Computed values

Within r²SCAN+rVV10, orthorhombic Rb5TlSe4 (Pmmn, #59) is found to have a density of 3.70 g/cm³, an energy above competing phases of 62 meV/atom and a cohesive energy of 2.80 eV/atom. Within RPBE, a (10-10)-oriented surface of hexagonal Gd3Ir2In4 (P-6, #174) is found to have an adsorption energy of H by RPBE of -0.51 eV, an adsorption energy of CH3 by RPBE of 0.70 eV and an adsorption energy of H less that of CH3 by RPBE of -1.22 eV. Within DFT-HSE06, orthorhombic SrCaPb (Pnma, #62) is found to have a theoretical band gap of 0.58 eV. Within DFT-r2SCAN, a (210)-oriented surface of tetragonal Ba2AuScO4 (P4/mmm, #123) is found to have a surface energy of 0.97 J/m2.